DFT results

formula; space group; case; method; longest distance from Pt to its first shell of neighbours [Å]; change in volume [%]
Pt3Ni3Ge4; Cm, monoclinic; pressurized to 5 GPa; r2SCAN meta-GGA; 2.848; -2.817